LaPdSb (P63/mmc); r2SCAN+rVV10 (remark: has imaginary modes; may be too low, without LO-TO splitting); highest phonon frequency 201 cm-1
In$_2$Cr$_3$F$_8$ (P-1); r2SCAN+U+rVV10; highest phonon frequency 573 cm-1; highest longitudinal phonon frequency at gamma 573 cm-1; mean phonon frequency 234 cm-1; Debye temperature of the mean phonon frequency 449 K; widest phonon gap 51 cm-1; zero point energy 43.6 meV/atom
Ag$_2$PtF$_6$ (R-3); r2SCAN+rVV10; highest phonon frequency 604 cm-1; highest longitudinal phonon frequency at gamma 604 cm-1; mean phonon frequency 251 cm-1; Debye temperature of the mean phonon frequency 481 K; widest phonon gap 233 cm-1; zero point energy 46.7 meV/atom
Ba$_3$AlO$_5$ (I4/mcm); r2SCAN meta-GGA (remark: has imaginary modes; may be too low, without LO-TO splitting); highest phonon frequency 740 cm-1
MoO$_2$Cl$_2$·H$_2$O (Pmn2$_1$); r2SCAN+rVV10; highest phonon frequency 3734 cm-1; highest longitudinal phonon frequency at gamma 3734 cm-1; mean phonon frequency 644 cm-1; Debye temperature of the mean phonon frequency 1235 K; widest phonon gap 2017 cm-1; zero point energy 119.7 meV/atom
ZnSnSbP (Cc); r2SCAN+rVV10; highest phonon frequency 343 cm-1; highest longitudinal phonon frequency at gamma 343 cm-1; mean phonon frequency 172 cm-1; Debye temperature of the mean phonon frequency 331 K; widest phonon gap 99 cm-1; zero point energy 32.1 meV/atom
Sc2CoSi2 (C2/m); r2SCAN meta-GGA; highest phonon frequency 415 cm-1; mean phonon frequency 247 cm-1; Debye temperature of the mean phonon frequency 475 K; widest phonon gap 13 cm-1; zero point energy 46.0 meV/atom; isochoric specific heat at 298 K 0.535 J/(g K)
Zn$_2$SnSe$_4$ (I-42m); r2SCAN+rVV10; highest phonon frequency 250 cm-1; highest longitudinal phonon frequency at gamma 250 cm-1; mean phonon frequency 148 cm-1; Debye temperature of the mean phonon frequency 283 K; widest phonon gap 7 cm-1; zero point energy 27.5 meV/atom
Y6SbO12 (R-3); r2SCAN meta-GGA (remark: may be too low, without LO-TO splitting); highest phonon frequency 690 cm-1
CaSnS2 (P21/m); r2SCAN+rVV10; highest phonon frequency 335 cm-1; highest longitudinal phonon frequency at gamma 335 cm-1; mean phonon frequency 167 cm-1; Debye temperature of the mean phonon frequency 321 K; widest phonon gap 0 cm-1; zero point energy 31.1 meV/atom
IrSe2F (C2/m); r2SCAN meta-GGA; highest phonon frequency 404 cm-1; highest longitudinal phonon frequency at gamma 398 cm-1; mean phonon frequency 204 cm-1; Debye temperature of the mean phonon frequency 390 K; widest phonon gap 37 cm-1; zero point energy 37.8 meV/atom
cubic yttrium oxyfluoride (F-43m); r2SCAN meta-GGA; highest phonon frequency 564 cm-1; highest longitudinal phonon frequency at gamma 564 cm-1; mean phonon frequency 304 cm-1; Debye temperature of the mean phonon frequency 584 K; widest phonon gap 37 cm-1; zero point energy 56.6 meV/atom
W$_3$O$_8$ (Pbam); r2SCAN+U (remark: may be too low, without LO-TO splitting); highest phonon frequency 936 cm-1
ZnAlON (Pca2$_1$); r2SCAN meta-GGA; highest phonon frequency 847 cm-1; highest longitudinal phonon frequency at gamma 847 cm-1; mean phonon frequency 427 cm-1; Debye temperature of the mean phonon frequency 819 K; widest phonon gap 59 cm-1; zero point energy 79.4 meV/atom
C$_2$H$_8$CaO$_6$P$_2$ (C2/c); r2SCAN+rVV10; highest phonon frequency 3144 cm-1; mean phonon frequency 973 cm-1; Debye temperature of the mean phonon frequency 1867 K; widest phonon gap 1484 cm-1; zero point energy 181.0 meV/atom; isochoric specific heat at 298 K 0.979 J/(g K)
La$_3$WO$_6$(BO$_3$) (P6$_3$); r2SCAN meta-GGA; highest phonon frequency 1321 cm-1; highest longitudinal phonon frequency at gamma 1321 cm-1; mean phonon frequency 388 cm-1; Debye temperature of the mean phonon frequency 744 K; widest phonon gap 308 cm-1; zero point energy 72.1 meV/atom
Er2CuB4O10 (#14); r2SCAN meta-GGA; highest phonon frequency 1289 cm-1; highest longitudinal phonon frequency at gamma 1274 cm-1; mean phonon frequency 550 cm-1; Debye temperature of the mean phonon frequency 1056 K; widest phonon gap 0 cm-1; zero point energy 102.4 meV/atom
Sr3ZnCoO6 (C2/c); r2SCAN+U; highest phonon frequency 610 cm-1; highest longitudinal phonon frequency at gamma 610 cm-1; mean phonon frequency 299 cm-1; Debye temperature of the mean phonon frequency 574 K; widest phonon gap 0 cm-1; zero point energy 55.6 meV/atom
SrVMoO$_6$ (P1); r2SCAN+U; highest phonon frequency 839 cm-1; highest longitudinal phonon frequency at gamma 839 cm-1; mean phonon frequency 368 cm-1; Debye temperature of the mean phonon frequency 705 K; widest phonon gap 19 cm-1; zero point energy 68.4 meV/atom
BaLa$_2$Ta$_2$N$_6$ (I4/mmm); r2SCAN meta-GGA (remark: may be too low, without LO-TO splitting); highest phonon frequency 889 cm-1
Rb$_2$PdC$_2$ (P-3m1); r2SCAN meta-GGA; highest phonon frequency 1863 cm-1; mean phonon frequency 295 cm-1; Debye temperature of the mean phonon frequency 566 K; widest phonon gap 1267 cm-1; zero point energy 54.8 meV/atom; isochoric specific heat at 298 K 0.350 J/(g K)
Ni$_4$Ta$_2$O$_9$ (P-3c1); r2SCAN+U; highest phonon frequency 801 cm-1; mean phonon frequency 356 cm-1; Debye temperature of the mean phonon frequency 683 K; widest phonon gap 0 cm-1; zero point energy 66.2 meV/atom; isochoric specific heat at 298 K 0.388 J/(g K)
ordered Sr$_{0.375}$Ca$_{0.625}$Te (R-3m); r2SCAN+rVV10; highest phonon frequency 219 cm-1; highest longitudinal phonon frequency at gamma 219 cm-1; mean phonon frequency 115 cm-1; Debye temperature of the mean phonon frequency 221 K; widest phonon gap 0 cm-1; zero point energy 21.4 meV/atom
yttrium thiophosphate (YPS$_4$) (P-1); r2SCAN+rVV10; highest phonon frequency 633 cm-1; highest longitudinal phonon frequency at gamma 633 cm-1; mean phonon frequency 259 cm-1; Debye temperature of the mean phonon frequency 498 K; widest phonon gap 98 cm-1; zero point energy 48.2 meV/atom